Task: estimate the HSE06 on r2SCAN+rVV10 geometries result for layered hexagonal AlN alloyed with Zn and Ti (8.33% and 8.33% of the cation sublattice, respectively), flat layers imposed (in-plane lattice fixed to that of wurtzite (0001) at -3% biaxial strain, one Al<sub>40</sub>Zn<sub>4</sub>Ti<sub>4</sub>N<sub>48</sub> special quasirandom structure) (remark: this method missed its lab check).
Answer: theoretical band gap (counting any defect levels) 2.51 eV

Q: What does r2SCAN give for a Sn substitutional on Zn next to an Ag substitutional on Zn in wurtzite zinc oxide (in the q = +1 charge state)?
A: The Bader charge of O (one atom 1.5 Å from the defect's centre) is -1.26 e, the Bader charge of O (one atom 1.6 Å from the defect's centre) is -1.26 e, the Bader charge of Zn (one atom 2.8 Å from the defect's centre) is 1.27 e, the Bader charge of O (mean over 2 atoms 2.9 Å from the defect's centre) is -1.28 e, the Bader charge of Zn (one atom 2.9 Å from the defect's centre) is 1.27 e and the Bader charge of O (mean over 2 atoms 3.3 Å from the defect's centre) is -1.23 e.

Task: estimate the DD-r2SCAN result for a Zn substitutional on Zr in m-zirconia (total magnetization (μB): 2 for q = +2, 1 for q = +1) (remark: the same atoms are lower as another defect; one charge is never the lowest (negative U); the host itself traps this carrier about as well).
Answer: transition level above valence band (+2/+1) 1.10 eV and transition level below conduction band (+2/+1) 4.91 eV

Q: What does B3LYP-D4/C-PCM give for the first transition state in the aqueous cleavage of the Si-N bond of SiCl(OH)2-NHSiH3 (a cluster model of nitride with leftover Cl) by HF with HCl (3 further explicit waters, etchant at 1 mol/L, its parts already together, associative path; at this point: Si-F forms)?
A: The Si-N distance (bond to the leaving group) is 1.822 Å, the magnitude of the imaginary frequency is 195 cm-1, the Si-F distance (forming bond) is 2.342 Å and the angle between the forming bond and the bond to the leaving group is 77 degrees.

Q: What does PBEsol give for antipolar orthorhombic (Pbca) HfO2 with Mg on 6.25% of the cation sites and Mo on 6.25% of the cation sites (stress-free, one quasi-random Hf28Mg2Mo2O64 cell) (remark: not checked against measurements)?
A: The energy relative to the polar Pca21 phase is -9.1 meV per formula unit.

Task: estimate the HSE06 result for Al on Hf's site next to Ta on Hf's site in monoclinic HfO2 in P21/c (in its lowest form at each charge) (remark: not checked against measurements).
Answer: relaxation volume (charge -1, Fermi level at the valence band top) -6.0 Å³ and relaxation volume (charge -1, Fermi level at the conduction band bottom) -6.1 Å³

Q: What does RPBE//rev-vdW-DF2 give for the reaction Al(CH3CH(CH2)CH3)3(g) + Ru(dmbd)(CO)3(g) → RuAl(s) + dmbd(g) + 3 CH3C(CH2)CH3(g) + 3 CO(g) + 3/2 H2(g) (dmbd: 2,3-dimethylbutadiene) (remark: this method missed its lab check, putting depositions too far uphill)?
A: The electronic reaction energy is 2.59 eV, the reaction free energy with each gas at 1 bar (200 °C) is -2.59 eV, the reaction free energy with each gas at 1 bar (300 °C) is -3.53 eV and the reaction free energy with each gas at 1 bar (400 °C) is -4.48 eV.

Task: estimate the PBEsol result for Mo<sub>5</sub>Si<sub>3</sub> (pentamolybdenum trisilicide) in I4/mcm, #140 (W<sub>5</sub>Si<sub>3</sub>-type phase, stretched in the [001] direction under uniaxial stress conditions) (remark: past the first instability in r2SCAN).
Answer: true tensile stress (at 25% tensile strain) 30.0 GPa, true tensile stress (at 27.5% tensile strain) 30.4 GPa, true tensile stress (at 30% tensile strain) 30.8 GPa, true tensile stress (at 32.5% tensile strain) 31.1 GPa, true tensile stress (at 35% tensile strain) 31.4 GPa and true tensile stress (at 37.5% tensile strain) 31.5 GPa

Q: What does r2SCAN+rVV10 give for the etch step (*Ge)3GeBr + H(g) → (*Ge)2GeHBr + *Ge• (H• breaking the Ge-Ge back bond) on Br-Ge(111) surface with each top Ge atom singly terminated (simulation box with 1.25 nm² in-plane area) (remark: not checked against measurements)?
A: The adsorption energy before reaction (negative if bound) is -0.08 eV and the reaction energy (from the separated reactants to the product) is -0.64 eV.

Task: estimate the rev-vdW-DF2 result for the band of the antisymmetric Al-N stretch of N bonded to three Al and Hf (the 3rd highest in wavenumber of 3 such; one mode per cell) at the reacting site after the step Hf(NMe2)4 → Hf(NMe2)3* + NMe2* on bare AlN(10-10) (0.9 nm² cell) (remark: the product may have lower forms).
Answer: mean length of the stretching bonds 1.925 Å

Q: What does HSE06 give for an N atom (bonded to 3 Si at 1.70 to 1.82 Å; 2.8 Å from the defect's centre; 1.6 Å into the amorphous Si3N4 from the interface) at an N dangling bond (backed by two Si) with Se in place of the N (charge +1; spin moment 1 μB; 4.2 Å into the amorphous Si3N4 from the interface) in a stack of SiO<sub>2</sub>-covered Si<sub>3</sub>N<sub>4</sub> (remark: one small model of the interface)?
A: The intrinsic-atomic-orbital (IAO) charge of N (ground state) is -1.11 e.

Task: estimate the r2SCAN molecular dynamics result for the recoil ejection of O from the surface of initially bare TiN(100), then modified (N replaced by O: 1.4 per nm²) (kick along the outward normal to the O atom, which has 5 O-Ti bonds to the surface and lies 0.14 Å below the highest atom, 0.71 nm² cell at 0 K, one trajectory after a recoil of 8.929 eV).
Answer: kinetic energy of the O along the normal (at 5.25 fs) 8.39 eV, kinetic energy of the O along the normal (at 10.77 fs) 7.17 eV, kinetic energy of the O along the normal (at 15.81 fs) 5.76 eV, kinetic energy of the O along the normal (at 22.83 fs) 3.82 eV, kinetic energy of the O along the normal (at 31.69 fs) 2.29 eV and kinetic energy of the O along the normal (at 41.08 fs) 1.47 eV